formula & space group & method & electronic DOS in a window of about ±0.4 eV centered on the Fermi energy [states/eV per atom] & spin polarization near E$_F$ [%] & highest spin moment of any atom [Bohr magnetons] \\
\hline
triclinic Co$_2$Ir$_2$NiCu$_3$ & No. 1 & LAK & 0.708 & -39.13 & 2.160 \\